Calculated properties

crystal; system; method; mean distance from Si to 6 O neighbours (for the defect's Si) [Å]
rhombohedral LAO; point defect Si(Al), defect charge +1, S₆ point symmetry; RPBE at r²SCAN's lattice; 1.819